Calculated properties

Ag2LiPO4 (I-4) | r2SCAN+D4 | atomic volume 12.0 Å^3/atom